DFT results

| Formula | Space group | Theory | Pd-4d N(EF) per eV per Pd atom | Pt-5d N(EF) per eV per Pt atom | Ga-4s N(EF) per eV per Ga atom | Ga-4p N(EF) per eV per Ga atom |
|---|---|---|---|---|---|---|
| Pd3PtGa | Pnma | r²SCAN | 0.80 | 0.84 | 0.12 | 0.19 |